First-principles data

Crystal, Case, Theory, Remark, Result
a free-standing (111) film of 5 cation layers cut from non-polar orthorhombic (Pbcn) Hf0.5Zr0.5O2, "indexed on a 4.9 × 5.7 × 5.2 Å cell, Hf and Zr in alternate planes, with 2 × (O replaced by 2 F) on each face per 48 Å² cell", r2SCAN+rVV10, not checked against measurements; the bare film is only metastable, "energy change from the bare film (per O replaced by 2 F, taking up HF and giving off H2O, negative if favorable) -2.600 eV; change in ionisation energy from the bare film (from the bulk band edge, mean of both faces) 1.39 eV"
a free-standing (112) film of 8 cation layers cut from tetragonal (P42/nmc) HfO2, "indexed on a 3.6 × 3.6 × 5.2 Å cell, with 2 H2O taken up on each face per 36 Å² cell", r2SCAN+rVV10, this method missed its lab check; the bare film is only metastable; it may have no barrier to the lower form; only metastable, "energy change from the bare film (per H2O taken up, negative if favorable) -2.136 eV"
unsupported 6-cation-layer ZrO2 (001) slab cleaved from the tetragonal P42/nmc phase, "planes indexed using lattice constants 3.6, 3.6, 5.2 Å, after adsorption of 2 HF on each face of the 26 Å² cell", HSE06 on r2SCAN+rVV10 geometries, not checked against measurements; the bare film is only metastable; it may have no barrier to the lower form; only metastable, "energy change from the bare film (per HF taken up, negative if favorable) -1.399 eV"
a free-standing (001) film of 6 cation layers cut from θ (C2/m) Al2O3, "indexed on a 11.8 × 2.9 × 5.6 Å cell, 2×1 cell, with 5 H2O taken up on each face per 34 Å² cell", r2SCAN+rVV10, this method missed its lab check, "energy change from the bare film (per H2O taken up, negative if favorable) -1.502 eV"